When a surface Ir atom (bonded to 9 Ir, and to C of the adsorbate; 0.1 Å above the adsorbate-free surface's top heavy atom) beside the adsorbed product of the step NMe2* → NMe* + CH3* (earlier: NMe2 is adsorbed alone) on clean Ir(111) surface (surface concentration Γ = 0.98 nm⁻²) is calculated with r²SCAN on r²SCAN+rVV10 geometries (remark: the product may have lower forms), the Bader charge of Ir (ground state) is 0.08 e and the Bader charge of Ir (with the core hole, counting its charge) is -0.10 e.